{"compound": "GeP", "space_group": "R3m", "system": "sheet, 2 layers", "method": "PBEsol+D3", "remark": "doubtful", "ionization potential [eV]": 5.20}
{"compound": "Ga₆AlAs₅Sb₂", "space_group": "I-4m2", "method": "DFT-r2SCAN", "lattice constant a [Å]": 4.110, "lattice constant c [Å]": 40.64}
{"compound": "Co₂AlSi", "space_group": "Fm-3m", "system": "(110)-oriented surface, 7.9 Å film", "method": "DFT (LDA)", "remark": "doubtful: it includes the strain energy of another functional's geometry", "surface energy [J/m²]": 1.86}
{"compound": "CaV₂Ga₄", "space_group": "I4/mmm", "system": "neutral vacant vanadium site (Va_V), 28-atom cell, from the pure elements", "method": "DFT-r2SCAN", "remark": "doubtful: the cells may be in different spin or electronic states, so their differences needn't come from the stated change", "defect formation energy [eV]": -0.26}
{"compound": "Zr₄NiCu", "space_group": "I422", "system": "(100)-oriented surface, 9.8 Å film", "method": "HISS", "calculated band gap [eV]": 0.00}
{"compound": "Hf₃Zn₂", "space_group": "P4/mmm", "system": "(110)-oriented surface, 9.1 Å film", "method": "r2SCAN+SOC", "remark": "doubtful: it includes the strain energy of another functional's geometry", "surface energy [J/m²]": 1.91}
{"compound": "Ca₄Cu₂S₅O", "space_group": "C2/m", "method": "MACE-MPA-0 (machine-learned potential)", "volume [Å³ per atom]": 19.8}
{"compound": "Ti2MnS6", "space_group": "C2/m", "method": "TASK", "net moment [μB per atom]": 0.33}
{"compound": "In2Ga2Al3Sb7", "space_group": "P1", "method": "evGW@r2SCAN", "calculated widest gap near the Fermi level [eV]": 1.236, "calculated gap between filled and empty levels [eV]": 1.236}
{"compound": "LaCoGeN", "space_group": "P4/nmm", "system": "neutral O interstitial, 32-atom cell, from the pure elements", "method": "r2SCAN+rVV10", "defect formation energy [eV]": -2.24}
{"compound": "Lu₂PbCl₂", "space_group": "R-3m", "system": "2D form, 3 layers", "method": "r2SCAN+D3(BJ)", "work function [eV]": 3.35}
{"compound": "CdInPS", "space_group": "R3m", "method": "DFT-r2SCAN", "lattice constant a [Å]": 4.164, "lattice constant c [Å]": 20.47}
{"compound": "Hf₂MoZn₂", "space_group": "Cmmm", "system": "(100)-oriented surface, 7.3 Å film", "method": "r2SCAN+SOC", "work function [eV]": 3.76}
{"compound": "InAl₃PSb₃", "space_group": "Pmm2", "system": "neutral vacant Sb site (Vac_Sb) (site 3 of 3), 32-atom cell, from the pure elements", "method": "SCAN+rVV10", "remark": "doubtful: it includes the strain energy of another functional's geometry", "defect formation energy [eV]": 3.71}
{"compound": "Al₆NP₄As", "space_group": "Pm", "method": "DFT-r2SCAN", "lattice constant a [Å]": 6.511, "lattice constant b [Å]": 3.772, "lattice constant c [Å]": 9.230}
{"compound": "Pd₂NiAu₃Sn₆", "space_group": "C2/m", "method": "DFT-PBEsol", "density of states within about 0.4 eV of the Fermi level [states/eV per atom]": 0.400, "shear modulus (Hill average) [GPa]": 31.25, "Young's modulus (Hill average) [GPa]": 85.48, "Poisson's ratio (Hill average)": 0.368, "longitudinal speed of sound in a polycrystal [km/s]": 3.734, "transverse speed of sound in a polycrystal [km/s]": 1.708}